First-principles data

orthorhombic ZrMnCu<sub>2</sub>Be<sub>2</sub> (Cmmm); r2SCAN; enthalpy of formation -0.1 eV atom⁻¹
Cr3Ir4O14 (P42/mnm); r²SCAN+U; V/N 10 Å³ per atom
Fe(NH3)(NH2)Cl (P1); r²SCAN+rVV10; total magnetic moment per atom 0.0 μB per atom
trigonal Ga<sub>3</sub>Al<sub>2</sub>As<sub>3</sub>Te<sub>3</sub> (P31m); r2SCAN; density 4.91 g/cc; energy above the lowest-energy combination of other phases 65 meV/atom; cohesive energy 3.27 eV atom⁻¹